Simulation summary

DD-PBE0 on HSE06 geometries gives Sn on Ga's site next to interstitial O in beta-Ga2O3 (space group C2/m) (charge 0, spin 1/2, on the Ga site with 6 O at a mean 2.00 Å, about C1 symmetry, nucleus: O with 2 Ga at 1.86 to 1.91 Å, 1 Sn at 2.05 Å and 1 O at 2.11 Å, 2.11 Å from the atom with the most spin) (remark: this charge is never the stable one) an isotropic ¹⁷O hyperfine coupling a of -44.5 MHz, an axial ¹⁷O hyperfine coupling b (A∥ = a + 2b) of -38.2 MHz, a quadrupole coupling eQVzz/h of ¹⁷O of 2.26 MHz and a net spin on the atom (in its Voronoi cell) of 0.205 electrons. PBEsol on HSE06 geometries gives rhodium on the aluminum site (Rh<sub>Al</sub>) in alpha-alumina (charge -2, spin 1, about C3 symmetry, nucleus: O with 3 Al at 1.78 to 1.91 Å and 1 Rh at 2.27 Å, 2.27 Å from the atom with the most spin, mean of 3 alike) an isotropic ¹⁷O hyperfine coupling a of -33.6 MHz, an axial ¹⁷O hyperfine coupling b (A∥ = a + 2b) of -6.21 MHz, a quadrupole coupling eQVzz/h of ¹⁷O of 2.12 MHz and a net spin on the atom (in its Voronoi cell) of 0.077 electrons. DD-PBE0 on HSE06 geometries gives interstitial Ag in monoclinic HfO2 (space group P21/c) (charge +2, spin 1/2, about Ci symmetry, nucleus: O with 1 Ag at 2.07 Å and 3 Hf at 2.13 to 2.23 Å, 2.07 Å from the atom with the most spin, mean of 2 alike) an isotropic ¹⁷O hyperfine coupling a of -30.1 MHz, an axial ¹⁷O hyperfine coupling b (A∥ = a + 2b) of -26.7 MHz, a quadrupole coupling eQVzz/h of ¹⁷O of -4.41 MHz and a net spin on the atom (in its Voronoi cell) of 0.153 electrons. DD-PBE0 on HSE06 geometries gives F on O's site next to N on O's site in HfSiO4 (space group I41/amd) (charge -1, spin 1/2, about Cs symmetry, nucleus: O with 1 Si at 1.66 Å and 2 Hf at 2.14 Å, 2.7 Å from the atom with the most spin) (remark: this charge is never the stable one) an isotropic ¹⁷O hyperfine coupling a of -82.2 MHz, an axial ¹⁷O hyperfine coupling b (A∥ = a + 2b) of -11.1 MHz, a quadrupole coupling eQVzz/h of ¹⁷O of -2.61 MHz and a net spin on the atom (in its Voronoi cell) of 0.085 electrons. r2SCAN on HSE06 geometries predicts that vanadium (V, which isn't a vacancy) on Ti's site in tetragonal SrTiO3 (space group I4/mcm) (charge 0, spin 1/2, about C1 symmetry, nucleus: O with 1 Ti at 1.89 Å, 1 V at 1.99 Å and 2 Sr at 2.68 to 2.74 Å, 1.99 Å from the atom with the most spin, mean of 2 alike) (remark: some of the distortion may be the host's own; in a test radical the isotropic part was over 25% off the all-electron value) has an isotropic ¹⁷O hyperfine coupling a of 0.66 MHz and an axial ¹⁷O hyperfine coupling b (A∥ = a + 2b) of -2.11 MHz. DD-PBE0 on HSE06 geometries gives Al on Zr's site next to Sc on Hf's site in HfZrO4 (space group Pc) (polar orthorhombic phase, Hf and Zr in alternate (001) planes, charge -1, spin 1/2, about C1 symmetry, nucleus: O with 1 Al at 1.98 Å, 1 Zr at 2.04 Å and 1 Hf at 2.13 Å, 2.5 Å from the atom with the most spin) (remark: this charge is never the stable one) an isotropic ¹⁷O hyperfine coupling a of -14.9 MHz, an axial ¹⁷O hyperfine coupling b (A∥ = a + 2b) of -13.4 MHz, a quadrupole coupling eQVzz/h of ¹⁷O of -1.39 MHz and a net spin on the atom (in its Voronoi cell) of 0.077 electrons. hybrid DFT (HSE06) gives the zirconium-vacancy pair (Zr<sub>La</sub>–V<sub>O</sub>) in hexagonal lanthanum oxide (space group #164) (charge +2, spin 1/2, on the O site with 4 La at a mean 2.39 Å, about C3v symmetry, nucleus: O with 1 Zr at 2.14 Å and 3 La at 2.40 to 2.49 Å, 2.4 Å from the atom with the most spin, mean of 3 alike) an isotropic ¹⁷O hyperfine coupling a of -4.09 MHz, an axial ¹⁷O hyperfine coupling b (A∥ = a + 2b) of -1.33 MHz, a quadrupole coupling eQVzz/h of ¹⁷O of -0.76 MHz, a field-gradient asymmetry η of 0.48, a net spin on the atom (in its Voronoi cell) of 0.042 electrons and a net p spin on the atom (in its PAW sphere) of 0.003 electrons. PBEsol on HSE06 geometries gives rhenium on the silicon site (Re<sub>Si</sub>) in α-quartz silica (charge 0, spin 1/2, about C2 symmetry, nucleus: O with 2 Si at 1.61 Å, 3.89 Å from the atom with the most spin, mean of 2 alike) an isotropic ¹⁷O hyperfine coupling a of -0.52 MHz, an axial ¹⁷O hyperfine coupling b (A∥ = a + 2b) of -0.31 MHz, a quadrupole coupling eQVzz/h of ¹⁷O of -5.22 MHz and a net spin on the atom (in its Voronoi cell) of 0.001 electrons. r2SCAN on HSE06 geometries gives iron on the zirconium site (Fe<sub>Zr</sub>) in baddeleyite (zirconia) (charge -2, spin 2, about C1 symmetry, nucleus: O with 3 Zr at 2.10 to 2.18 Å, 2.47 Å from the atom with the most spin) (remark: in a test radical the isotropic part was over 25% off the all-electron value) an isotropic ¹⁷O hyperfine coupling a of -5.57 MHz and an axial ¹⁷O hyperfine coupling b (A∥ = a + 2b) of -1.46 MHz. hybrid DFT (HSE06) predicts that the nitrogen-hydrogen pair (N<sub>O</sub>–H<sub>i</sub>) in cubic yttrium oxide (charge -1, spin 1/2, about C1 symmetry, nucleus: O with 4 Y at 2.22 to 2.29 Å, 2.25 Å from the atom with the most spin) (remark: this charge is never the stable one) has an isotropic ¹⁷O hyperfine coupling a of -13.9 MHz, an axial ¹⁷O hyperfine coupling b (A∥ = a + 2b) of -3.34 MHz, a quadrupole coupling eQVzz/h of ¹⁷O of -0.96 MHz, a field-gradient asymmetry η of 0.87, a net spin on the atom (in its Voronoi cell) of 0.061 electrons and a net s spin on the atom (in its PAW sphere) of 0.002 electrons. hybrid DFT (HSE06) gives the aluminum-titanium pair (Al<sub>Mg</sub>–Ti<sub>Mg</sub>) in MgO (magnesium oxide) (space group #225) (charge 0, spin 3/2, about C2v symmetry, nucleus: O with 1 Al at 1.99 Å and 5 Mg at 2.09 to 2.22 Å, 4.63 Å from the atom with the most spin, mean of 2 alike) an isotropic ¹⁷O hyperfine coupling a of -2.84 MHz, an axial ¹⁷O hyperfine coupling b (A∥ = a + 2b) of -0.13 MHz, a quadrupole coupling eQVzz/h of ¹⁷O of -1.64 MHz, a field-gradient asymmetry η of 0.25, a net spin on the atom (in its Voronoi cell) of 0.002 electrons and a net s spin on the atom (in its PAW sphere) of 0.001 electrons. PBEsol on HSE06 geometries gives osmium on the titanium site (Os<sub>Ti</sub>) in rutile (titanium dioxide) (charge 0, spin 1, about D2h symmetry, nucleus: O with 2 Ti at 1.90 to 1.97 Å and 1 Os at 2.01 Å, 2.01 Å from the atom with the most spin, mean of 4 alike) an isotropic ¹⁷O hyperfine coupling a of -0.64 MHz, an axial ¹⁷O hyperfine coupling b (A∥ = a + 2b) of -4.34 MHz, a quadrupole coupling eQVzz/h of ¹⁷O of -3.63 MHz and a net spin on the atom (in its Voronoi cell) of 0.063 electrons. DD-PBE0 on HSE06 geometries predicts that bismuth on the zinc site (Bi<sub>Zn</sub>) in wurtzite zinc oxide (charge +2, spin 1/2, about C3v symmetry, nucleus: O with 3 Zn at 2.05 to 2.08 Å and 1 Bi at 2.10 Å, with the most spin, mean of 3 alike) has an isotropic ¹⁷O hyperfine coupling a of -62.5 MHz, an axial ¹⁷O hyperfine coupling b (A∥ = a + 2b) of -33.8 MHz, a quadrupole coupling eQVzz/h of ¹⁷O of -4.31 MHz and a net spin on the atom (in its Voronoi cell) of 0.192 electrons. DD-PBE0 on HSE06 geometries gives the arsenic-vacancy pair (As<sub>Ge</sub>–V<sub>Ge</sub>) in argutite (germanium dioxide) (charge -2, spin 1/2, about C1 symmetry, nucleus: O with 3 Ge at 1.87 to 1.92 Å, 2.65 Å from the atom with the most spin) an isotropic ¹⁷O hyperfine coupling a of -4.32 MHz, an axial ¹⁷O hyperfine coupling b (A∥ = a + 2b) of -3.84 MHz, a quadrupole coupling eQVzz/h of ¹⁷O of 7.62 MHz and a net spin on the atom (in its Voronoi cell) of 0.018 electrons.